Ca2O8Pt3 (C2/m) was studied in r2SCAN meta-GGA, where its spin-orbit-corrected cohesive energy E_coh equals 4.80 eV/atom.